HfSiO4 (Cmcm, #63) / HSE06 / theoretical band gap: 4.9 eV; vs experiment: HfSiO4 (amorphous): band gap 6.0 eV
NiRh3Si4 (nickel rhodium silicide) (R3, #146) / r2SCAN / theoretical band gap: 0.0 eV
La4Y2O9 (lanthanum yttrium oxide) (C2/m, #12) / r2SCAN / theoretical band gap: 3.9 eV
YCuMg3S5 (yttrium copper magnesium sulfide) (C2/m, #12) / r2SCAN / theoretical band gap: 1.8 eV
Pd7Al13 intermetallic (P3m1, #156) / r2SCAN / theoretical band gap: 0.0 eV
HgZn3Si21P3 (P-3m1) / HSE06 (remark: without spin-orbit coupling) / theoretical band gap: 0.1 eV
PdMg5Ag12Si6Se24 (C2, #5) / HSEsol / theoretical band gap: 0.8 eV
BeLaB3O7 (Pc, #7) / HSE06 / theoretical band gap: 7.3 eV
Hf2Os4InSb (P4/mmm) / r2SCAN / theoretical band gap: 0.1 eV
Ho4HgS2 (holmium mercury sulfide) (Cmcm, #63) / HSE06 (remark: 4f levels left out) / theoretical band gap: 0.0 eV
In6Cs2Ge3Te14 (P-3m1, #164) / HSE06 / theoretical band gap: 1.1 eV
tetragonal CsN3 / HSE06 / theoretical band gap: 5.4 eV